Crystal & Space group & System & Method & Remark & Distance from the Ta atom to its nearest neighbour, O (charge +1) [Å] & Displacement of the Ta atom from the lattice site (charge +1) [Å] \\
\hline
tetragonal BaTiO3 & P4mm & Ta on Ti's site & hybrid DFT (HSE06) & the perfect host is probably unstable at 0 K & 1.89 & 0.09 \\